{"compound": "Na3CuO2", "space_group": "C2/c", "system": "Cd substituting for Na (4-fold site), 1 in 12", "method": "PBEsol", "calculated widest gap near the Fermi level [eV]": 0.778, "calculated gap between filled and empty levels [eV]": 0.000}
{"compound": "monoclinic In₃Ga₃Al₂N₈", "space_group": "#8", "method": "r2SCAN+D3(BJ)-ATM", "calculated widest gap near the Fermi level [eV]": 1.115, "calculated gap between filled and empty levels [eV]": 1.115}